Computed values

crystal & case & theory & remark & result \\
\hline
Ru-site Sn at the [1-10] symmetric tilt Σ3 (111) grain boundary in CsCl-type RuAl & area per solute atom of 0.62 nm² & RPBE & not checked against measurements; a lower, rearranged form isn't counted; may depend strongly on the coverage; the fracture surfaces are metastable & Rice-Wang change in the work of separation per solute atom (negative if embrittling) (solute at its most stable site on either fracture surface) -3.31 eV \\
Hf impurity at the bcc-Mo Σ11(332)[1-10] STGB & area per solute atom of 0.93 nm² & DFT (r2SCAN) & only its sign was checked against measurements & Rice-Wang change in the work of separation per solute atom (negative if embrittling) (solute left where the cleavage finds it) 0.17 eV; change in the work of separation per area (solute left where the cleavage finds it) 0.03 J/m² \\
F-segregated Ir(111)/wz-AlN(000-1) coincidence interface, N-terminated & one solute per 0.77 nm² of interface, lattice-matched at 4:3 surface cells with a 30° twist, mismatch strain of 1% and 1% taken up by AlN & DFT-PBEsol & the same calculation in r2SCAN missed its lab check; an idealized interface, with no sites tried inside the AlN; a lower, rearranged form isn't counted; a lower, rearranged form on a fracture surface isn't counted; the fracture surfaces are metastable & Rice-Wang change in the work of separation per solute atom (negative if embrittling) (solute on the Ir fracture surface) -1.66 eV \\
C in an interstitial site at the commensurate RhAl(110)/low-quartz SiO2(0001) interface with O termination on the SiO2 side & one solute per 1.25 nm² of interface, lattice-matched at 10:6 surface cells with a 0° twist, mismatch strain of 0.9% and -1.1% taken up by SiO2 & RPBE & the same calculation in r2SCAN missed its lab check; an idealized interface, with no sites tried inside the SiO2; the partner has distorted; the conductor would break within itself first; the fracture surfaces are metastable; the bare oxygen-rich face may have a lower form & Rice-Wang change in the work of separation per solute atom (negative if embrittling) (solute on the RhAl fracture surface) 0.12 eV \\
Sn at the Mo(110)/bilayer graphene coincidence interface & 1 solute atom/1.12 nm², supercell matching 16:22 surface cells, rotation θ = 6.2°, ε(graphene) = -0.1%, -2.6% & RPBE+D4 & the same calculation in r2SCAN missed its lab check; an idealized interface, with no sites tried inside the graphene; its dispersion energy is unsure; its electronic state is unsure & Rice-Wang change in the work of separation per solute atom (negative if embrittling) (solute on the Mo fracture surface) -0.63 eV \\
Co substituting for Al at the Σ5 (310)[001] symmetric tilt grain boundary in CsCl-type RhAl & one solute atom per 0.84 nm² & RPBE & not checked against measurements & Rice-Wang change in the work of separation per solute atom (negative if embrittling) (solute at its most stable site on either fracture surface) 0.40 eV \\
Mo at the Ir(111)/TiN(111) coincidence interface with Ti-terminated TiN & one solute per 1.02 nm² of interface, lattice-matched at 16:13 surface cells with a 13.9° twist, mismatch strain of 0.8% and 0.8% taken up by TiN & RPBE & the same calculation in r2SCAN missed its lab check; an idealized interface, with no sites tried inside the TiN; the conductor would break within itself first & Rice-Wang change in the work of separation per solute atom (negative if embrittling) (solute on the TiN fracture surface) 2.87 eV \\
interstitial F at the Σ11 (113)[1-10] STGB in CaF2-type NiSi2 & area per solute atom of 0.72 nm² & DFT (r2SCAN) & not checked against measurements; the cut leaves faces that lie above the crystal's plain ones & Rice-Wang change in the work of separation per solute atom (negative if embrittling) (solute at its most stable site on either fracture surface) -1.00 eV; change in the work of separation per area (solute at its most stable site on either fracture surface) -0.22 J/m² \\
Ru-segregated Rh(111)/wz-AlN(000-1) coincidence interface, N-terminated & one solute per 0.75 nm² of interface, lattice-matched at 4:3 surface cells with a 30° twist, mismatch strain of -0.1% and -0.1% taken up by AlN & DFT (r2SCAN) & this method missed its lab check; an idealized interface, with no sites tried inside the AlN & Rice-Wang change in the work of separation per solute atom (negative if embrittling) (solute on the Rh fracture surface) -0.01 eV; change in the work of separation per area (solute on the Rh fracture surface) 0.00 J/m² \\
C11b MoSi2 with Al substituted on Mo sites at the (103)[010] symmetric tilt grain boundary & area per solute atom of 0.99 nm² & DFT (r2SCAN) & not checked against measurements & Rice-Wang change in the work of separation per solute atom (negative if embrittling) (solute at its most stable site on either fracture surface) -2.70 eV; change in the work of separation per area (solute at its most stable site on either fracture surface) -0.44 J/m²; free-surface segregation energy from a substitutional site in bulk MoSi2 (negative if bound) (solute at its most stable site on either fracture surface) -3.22 eV \\
Br at the Cu Σ3 (111)[1-10] symmetric tilt GB (fcc) & area per solute atom of 0.66 nm² & DFT-PBEsol & only its sign in r2SCAN was checked against measurements & Rice-Wang change in the work of separation per solute atom (negative if embrittling) (solute at its most stable site on either fracture surface) -3.84 eV \\
Ru at the Ir(111)/bilayer graphene coincidence interface & 1 solute atom/0.83 nm², supercell matching 13:16 surface cells, rotation θ = 13.9°, ε(graphene) = -0.5%, -0.5% & rev-vdW-DF2 & the same calculation in r2SCAN missed its lab check; an idealized interface, with no sites tried inside the graphene & Rice-Wang change in the work of separation per solute atom (negative if embrittling) (solute on the Ir fracture surface) 0.00 eV \\